Relaxed structures from a DFT study of Ca on Ga's site next to interstitial F in GaN (P63mc)

They can include metastable forms, forms that only their symmetry keeps from distorting, and reference structures, such as a clean host or a free molecule. Many lattices were held, and may come from another functional. Learned potentials proposed many of the starting structures, and made any amorphous part.

A supercell with the defect (1 Ca, 1 F, 77 Ga and 78 N atoms, charge -1, net moment 1 μB), relaxed in HSE06:
157
Lattice="11.1438 -2.7574 5.1846 -1.592 -8.2721 10.3692 6.3679 -5.5148 -10.3692" pbc="T T T"
N 7.961 -6.43 -8.416
Ga 6.371 -7.353 -7.784
N 6.377 -7.356 -5.842
N 9.557 -7.35 -5.818
N 12.726 -7.342 -5.795
N 4.783 -4.593 -5.827
Ga 6.369 -9.179 -5.17
Ga 9.545 -9.187 -5.169
Ga 4.772 -6.451 -5.228
Ga 7.96 -6.434 -5.184
Ga 11.141 -6.427 -5.17
N 4.73 -6.496 -3.307
N 7.976 -6.46 -3.258
N 3.15 -3.659 -3.273
N 6.361 -3.603 -3.263
N 6.364 -9.187 -3.222
N 9.552 -9.197 -3.222
N 12.732 -9.193 -3.245
N 15.923 -9.19 -3.229
N 11.145 -6.427 -3.221
Ga 4.735 -4.642 -2.715
Ga 4.778 -10.109 -2.591
Ga 7.953 -10.102 -2.585
Ga 11.146 -10.114 -2.598
Ga 14.321 -10.111 -2.613
Ga 9.552 -7.355 -2.589
Ga 12.732 -7.359 -2.602
Ga 15.921 -7.353 -2.591
Ga 6.36 -7.327 -2.564
Ga 7.987 -4.613 -2.57
F 6.24 -5.361 -1.603
N 14.322 -10.112 -0.666
N 3.129 -7.424 -0.657
N 12.742 -7.362 -0.65
N 4.237 -4.801 -0.743
N 8.294 -4.686 -0.666
N 6.361 -12.861 -0.638
N 4.765 -10.136 -0.635
N 7.964 -10.127 -0.633
N 11.156 -10.124 -0.643
N 6.37 -7.456 -0.578
N 9.59 -7.407 -0.639
N 11.251 -4.593 -0.633
N 3.178 -1.815 -0.636
Ca 6.311 -3.769 -0.108
Ga 4.764 -11.961 0.001
Ga 11.153 -11.956 -0.009
Ga 7.954 -11.946 0.006
Ga 14.338 -11.939 -0.004
Ga 6.371 -9.248 0.026
Ga 9.564 -9.218 -0.002
Ga 12.738 -9.194 -0.012
Ga 4.728 -6.563 -0.004
Ga 8.01 -6.454 -0.015
Ga 11.151 -6.431 -0.013
Ga 14.324 -6.427 -0.032
Ga 1.585 -0.898 0.001
Ga 3.023 -3.598 0.071
N 14.319 -11.971 1.949
N 3.184 -9.195 1.946
N 12.724 -9.193 1.947
N 1.593 -6.429 1.95
N 4.768 -6.439 1.946
N 11.136 -6.432 1.949
N 9.552 -14.705 1.953
N 4.774 -11.951 1.954
N 7.958 -11.953 1.958
N 11.144 -11.955 1.95
N 6.37 -9.21 1.974
N 9.551 -9.202 1.954
N 7.963 -6.441 1.956
N 3.16 -3.663 1.991
N 9.577 -3.67 1.983
N 6.357 -3.691 2.138
Ga 6.366 -12.865 2.597
Ga 9.553 -12.872 2.591
Ga 12.729 -12.886 2.585
Ga 4.774 -10.112 2.591
Ga 7.964 -10.118 2.597
Ga 11.139 -10.118 2.588
Ga 14.308 -10.134 2.568
Ga 3.179 -7.356 2.59
Ga 6.372 -7.355 2.577
Ga 9.548 -7.359 2.583
Ga 12.727 -7.351 2.575
Ga 1.575 -4.598 2.612
Ga 4.767 -4.601 2.63
Ga 7.966 -4.596 2.604
Ga 11.156 -4.596 2.597
Ga 6.365 -1.852 2.612
Ga 3.189 -1.821 2.61
N 6.369 -12.865 4.543
N 9.549 -12.869 4.541
N 12.717 -12.892 4.541
N 1.625 -10.105 4.529
N 4.785 -10.093 4.531
N 7.966 -10.112 4.542
N 11.134 -10.119 4.543
N 9.533 -7.364 4.541
N 12.669 -7.362 4.538
N 3.182 -7.346 4.539
N 6.361 -7.347 4.534
N 14.319 -15.631 4.552
N 1.586 -4.589 4.556
N 4.75 -4.61 4.579
N 7.974 -4.608 4.571
N 11.148 -4.597 4.555
Ga 12.726 -14.719 5.192
Ga 11.138 -11.956 5.181
Ga 14.308 -11.996 5.179
Ga 4.784 -11.926 5.18
Ga 7.962 -11.947 5.185
Ga 3.196 -9.183 5.173
Ga 6.38 -9.184 5.17
Ga 9.549 -9.198 5.188
Ga 12.722 -9.205 5.179
Ga 1.597 -6.425 5.19
Ga 4.772 -6.442 5.194
Ga 7.949 -6.439 5.184
Ga 11.094 -6.431 5.188
Ga 6.363 -3.682 5.157
Ga 9.55 -3.678 5.187
N 12.738 -14.708 7.144
N 7.984 -11.936 7.119
N 11.152 -11.945 7.131
N 3.163 -9.162 7.114
N 6.397 -9.169 7.111
N 9.561 -9.188 7.14
N 1.588 -6.423 7.14
N 4.778 -6.441 7.145
N 7.964 -6.435 7.135
N 11.137 -6.435 7.136
Ga 4.78 -10.045 7.745
Ga 9.556 -12.86 7.79
Ga 12.736 -12.867 7.77
Ga 1.602 -10.109 7.769
Ga 7.963 -10.114 7.778
Ga 11.145 -10.112 7.777
Ga 6.376 -7.351 7.783
Ga 9.548 -7.353 7.782
Ga 0.001 -7.347 7.776
Ga 3.177 -7.342 7.782
N 4.776 -9.905 9.647
N 7.985 -10.097 9.734
N 11.159 -10.101 9.732
N 3.165 -7.315 9.731
N 6.394 -7.326 9.73
N 9.563 -7.343 9.732
Ga 8.071 -11.942 10.392
Ga 11.199 -11.94 10.376
Ga 6.374 -9.173 10.356
Ga 9.563 -9.18 10.37
Ga 3.198 -9.149 10.361
N 11.156 -11.941 12.332
N 6.365 -9.203 12.322
N 9.555 -9.189 12.325
Ga 7.959 -10.109 12.963
